Compound	Space group	Method	Remark	Mixing energy relative to YAs and YBi in the Fm3̄m structure [meV per atom]
Y2BiAs	P4/mmm	DFT (LDA)	doubtful: it includes the strain energy of another functional's geometry	91.28